Calculated properties

Compound	Symmetry	Case	Functional	Remark	Net moment [μB per atom]
Pt2Co	I4/mmm	(1 0 0) face, 6.7 Å thin film	HSE06	-	0.9
Pd5Ni	P4/mmm	-	LDA	-	0.3
L12 CrPt3	Pm-3m	(111) surface, 6.7 Å film	HSE06	-	0.9
Cu2Np2RbCsS6	Amm2	-	PBEsol+SOC	-	0.4
Cu3NiCo3	Imm2	(0 1 0) face, 8.7 Å thin film	BEEF-vdW	-	0.8
Cu3NiRuCo2	Amm2	-	r2SCAN	-	0.8
IrNa2O4	C2/m	(0 0 1) face, 15.7 Å thin film	r2SCAN	-	0.1
Ir3Ca5S4O8	Amm2	-	PBEsol	-	0.0
AlFeO4	I41md	(1 0 0) face, 9.3 Å thin film	r2SCAN	not the ground state	0.5
EuCrO4	I41/amd	(100) surface, 7.3 Å film	HSE06	-	1.2
GdGa2	P6/mmm	(11-20) surface, 6.3 Å film	r2SCAN	-	2.5
Al3CuFe2	-	film with its surfaces parallel to the (110) planes, ~8 Å thick, outermost Cu replaced by Mn	PBEsol	-	0.7